tetradymite-type Bi2Te2Se [R-3m], +1.8% shear strain between [11-20] and [1-100]; HSE06+D3(BJ); lowest optical phonon frequency at Γ (imaginary shown as negative): 41.15 1/cm
Hf2NbC3 [P-3m1], +1.6% uniaxial strain along [0001]; r2SCAN meta-GGA; lowest optical phonon frequency at Γ (imaginary shown as negative): 112.2 1/cm
monoclinic Mo5Sc [C2/m]; MACE-MPA-0 (machine-learned potential); lowest optical phonon frequency at Γ (imaginary shown as negative): 118.8 1/cm
tetragonal Fe2MnTi3 [P4/mmm]; r2SCAN meta-GGA; lowest optical phonon frequency at Γ (imaginary shown as negative): 132.3 1/cm
monoclinic K2S2O5 [P2_1/m], (001) biaxial strain, ε_∥ = -2.25%, ε_⊥ = 0; HSE06 hybrid DFT; lowest optical phonon frequency at Γ (imaginary shown as negative): 55.44 1/cm
orthorhombic ordered In0.25Ga0.25Al0.5P [Pmm2]; r2SCAN meta-GGA; lowest optical phonon frequency at Γ (imaginary shown as negative): 78.32 1/cm; lattice thermal conductivity (κ_xx + κ_yy + κ_zz)/3 at 300 K: 32.07 W/m-K; average κ_L at 300 K (isotopically pure): 32.38 W/m-K
tetragonal InWHf2 [P4/mmm]; HSE06 hybrid DFT; lowest optical phonon frequency at Γ (imaginary shown as negative): 93.06 1/cm
tetragonal TaTiGe [I4/mmm]; HSE06 hybrid DFT; lowest optical phonon frequency at Γ (imaginary shown as negative): 124.0 1/cm
tetragonal Eu4Sb2O [I4/mmm]; DFT (PBEsol); lowest optical phonon frequency at Γ (imaginary shown as negative): 57.07 1/cm
monoclinic TcBa2H7 [Cm]; PET-OMat-S+D3(BJ) (machine-learned potential); lowest optical phonon frequency at Γ (imaginary shown as negative): 62.27 1/cm
FeB-type titanium monosilicide, (100) biaxial strain, ε = +1.6%; PET-MAD-S 1.6 (machine-learned potential); lowest optical phonon frequency at Γ (imaginary shown as negative): 160.1 1/cm
orthorhombic ordered YHf0.5Ti1.5Ir2 [C222], uniaxial strain ε = +0.8% along [100]; DFT (PBEsol); lowest optical phonon frequency at Γ (imaginary shown as negative): 65.15 1/cm
orthorhombic Al2GaYN4 [Pmm2], uniaxial strain ε = +3.6% along [010]; r2SCAN meta-GGA; lowest optical phonon frequency at Γ (imaginary shown as negative): 139.1 1/cm; mean clamped-ion dielectric constant: 5.457; directionally averaged long-wavelength refractive index: 2.336
Hf3TiP4 [P3m1], at 2.5 GPa; DFT (PBEsol); lowest optical phonon frequency at Γ (imaginary shown as negative): 92.80 1/cm
monoclinic AgSb3O6 [P2/m], in the AgBi3O6 lattice; r2SCAN meta-GGA; lowest optical phonon frequency at Γ (imaginary shown as negative): -171.6 1/cm
orthorhombic ordered Zn0.5Hg0.5S [Pmn2_1]; DFT (PBEsol); lowest optical phonon frequency at Γ (imaginary shown as negative): 14.78 1/cm
cubic AlCu2Pt [F-43m]; vdW-DF3-opt1; lowest optical phonon frequency at Γ (imaginary shown as negative): 129.7 1/cm
orthorhombic ScLuTe2BrCl [Pmm2]; HSE06+D3; lowest optical phonon frequency at Γ (imaginary shown as negative): 46.80 1/cm
trigonal ordered In0.25Ga0.75P0.25Sb0.75 [P3m1], uniaxial strain ε = -1% along [0001]; GAM; lowest optical phonon frequency at Γ (imaginary shown as negative): 33.24 1/cm
trigonal Hf3SSe2Te3 [P3m1], (0001) biaxial strain, ε = -4.5%; rVV10; lowest optical phonon frequency at Γ (imaginary shown as negative): 17.76 1/cm
tetragonal ordered Ta0.5Nb0.5Al3 [P4/mmm], in the TaNbW6 lattice; DFT (PBEsol); lowest optical phonon frequency at Γ (imaginary shown as negative): -146.2 1/cm
hexagonal TiZrHfN3 [P-6m2]; PET-MAD-S 1.6 (machine-learned potential); lowest optical phonon frequency at Γ (imaginary shown as negative): 76.45 1/cm
orthorhombic Pd2V [Immm], uniaxial strain ε = -0.8% along [001]; PET-MAD-S 1.6 (machine-learned potential); lowest optical phonon frequency at Γ (imaginary shown as negative): 134.6 1/cm
tetragonal Hg2GeTe4 [I-4], shear strain of +3.38% between the [001] and [100] directions; rev-vdW-DF2; lowest optical phonon frequency at Γ (imaginary shown as negative): 31.22 1/cm
Ca2CdSeO6 [R-3]; r2SCAN meta-GGA; lowest optical phonon frequency at Γ (imaginary shown as negative): 127.4 1/cm; mean clamped-ion dielectric constant: 4.092; directionally averaged long-wavelength refractive index: 2.023; optical anisotropy Δn (n_e − n_o): -0.026
Hf2SSe2Te [P3m1], +1.5% uniaxial strain along [11-20], other dimensions held; r2SCAN+D3(BJ); lowest optical phonon frequency at Γ (imaginary shown as negative): 19.43 1/cm
trigonal PdV2SrO8 [P-3]; DFT (PBEsol); lowest optical phonon frequency at Γ (imaginary shown as negative): 37.86 1/cm; mean clamped-ion dielectric constant: 5.842; directionally averaged long-wavelength refractive index: 2.417; optical anisotropy Δn (n_e − n_o): -0.263
trigonal Co4W3Nb2 [P-3m1]; SevenNet-0 (machine-learned potential); lowest optical phonon frequency at Γ (imaginary shown as negative): -36.75 1/cm
Pb4SnS3Se2 [I4mm]; PET-OMAD-S (machine-learned potential); lowest optical phonon frequency at Γ (imaginary shown as negative): 21.51 1/cm
hexagonal calcium zinc oxysulfide [P6_3mc], uniaxial strain ε = -0.75% along [11-20]; r2SCAN+D3(BJ); lowest optical phonon frequency at Γ (imaginary shown as negative): 72.87 1/cm; mean clamped-ion dielectric constant: 4.452; directionally averaged long-wavelength refractive index: 2.110
Nb3W3Ge2Si [P-62m]; r2SCAN meta-GGA; lowest optical phonon frequency at Γ (imaginary shown as negative): 103.7 1/cm
tetragonal CuKO [I4/mmm], (001) biaxial strain, ε = -1.5%; SevenNet-l3i5 (machine-learned potential); lowest optical phonon frequency at Γ (imaginary shown as negative): 55.39 1/cm